Computed values

r²SCAN predicts that Hf2TaNbV8 (R3m) (remark: doubtful: it includes the strain energy of another functional's geometry) has an energy of mixing from HfTaV4 and HfNbV4 in the R-3m structure of 0.544 meV/atom.